DFT results

compound	system	method	remark	result
hydroxyl-covered monoclinic HfO2(001) with a bridging OH density of 7.6 × 10¹⁴ cm⁻²	surface Hf atom (bonded to 5 O, and to F of the adsorbate; 1.2 Å below the adsorbate-free surface's top heavy atom) beside reacted XeF2 (split into Xe (with no bond to the surface) and 2 × F (on Hf)), coverage 0.95 per nm²	r2SCAN+rVV10	other products may be lower	d_min(Hf–O) 2.03 Å; maximum Hf–O bond length 2.17 Å; distance from surface Hf to the bonded F atom of the adsorbate 1.99 Å
low-cristobalite SiO2(101) (single-silanol coverage: 4.9 nm⁻²)	band of the torsion of OH bonded to Ge (mixed with the torsion of OH bonded to Si; the lower in wavenumber of 2 such; one mode per cell) at the reacting site after the step Ge-O-H* + Hf(NMe2)4 → Ge-O-Hf(NMe2)3* + HNMe2 (earlier: GeCl4 binds at O-H and loses Cl as HCl, then H2O replaces the grafted group's Cl with OH, releasing HCl (three times)), 1.6 nm² cell	rev-vdW-DF2	such values missed their lab check in r2SCAN+rVV10; the product may have lower forms; less sure, as it couples to atoms that were held	harmonic wavenumber 549 cm⁻¹
surface reaction CH3C(O)CHC(CH2)O(ads) + O(ads) → CH2C(O)CHC(CH2)O(ads) + OH(ads) on Rh(100)	-	RPBE//rev-vdW-DF2	a lower path, on which other bonds change too, may exist	Ea relative to separately adsorbed reactants 0.70 eV